Formula	Case	Method	Average Rh-C bond distance [Å]	Closest intermolecular H···H contact [Å]	Shortest intermolecular d(C···H) [Å]	Closest intermolecular C···C contact [Å]
solid Rh(C10H16)(C5Me5) (C10H16 has SMILES CC1=C(C)C(C)C(C)=C1C)	8-formula-unit primitive cell of the Pbca molecular solid	rev-vdW-DF2	2.188	2.18	2.78	3.65